Computed values

r²SCAN gives a Ru vacancy in a stack of amorphous Al2O3 between Ru(0001) electrodes (4.2 Å deep in the electrode from interface 1, site with 12 Ru nearest neighbours, areal density 10.5×10¹³ cm⁻²) (remark: one site in one model) a shortest distance across the vacancy, Ru-Ru of 2.64 Å.